{"compound": "amorphous SiO2 surface with Si-CH3 species at an areal density of 4.1 nm⁻²", "system": "C atom (bonded to 3 H and C; one of 4 alike) of intact adsorbed Hf(OEt)4, adsorbed at an areal density of 0.34/nm²", "method": "PBEsol ΔSCF on r2SCAN+rVV10 geometries", "remark": "not checked against measurements; one small patch, and a learned potential made the glass", "core-level C 1s binding-energy shift (relative to C bonded to 3 H and C in gaseous Hf(OEt)4) [eV]": -0.99}